Simulation summary

r²SCAN gives chalcopyrite CdGeP₂ (I4̄2d) (remark: without LO-TO splitting) a highest zone-center phonon of 383 cm-1.

BEEF-vdW predicts that ZrCaB₄ (P6/mmm) (remark: without LO-TO splitting) has a highest zone-center phonon of 737 cm-1.

r²SCAN predicts that AlInN₂ (P3m1) (under 6 GPa) has a lattice constant a of 3.269 Å, a lattice constant c of 5.407 Å, a density of 5.635 g/cm³, a mean distance to the nearest neighbour of 1.931 Å, a shortest distance from Al to its first shell of neighbours of 1.841 Å and a longest distance from Al to its first shell of neighbours of 1.962 Å.

r2SCAN+D4 predicts that antifluorite Mg₂C (+3% (001) biaxial strain) has a calculated smallest direct gap of 1.516 eV.

HSE06+D3(BJ) predicts that 2H-NbSe₂ (P6₃/mmc) has a lowest optical phonon at the zone centre (negative if imaginary) of 23.33 cm⁻¹.

M06-HF predicts that KMg4As3 (P4/mmm) has a calculated band gap of 5.44 eV.

HSE12s predicts that GaAlIn₂N₃As (Pm) has a calculated band gap of 0.00 eV.

PET-MAD-S 1.6+D3(BJ) (machine-learned potential) predicts that Ga₂Al₄P₃Bi₃ (P4̄m2) has a volume of 25.4 Å³/atom.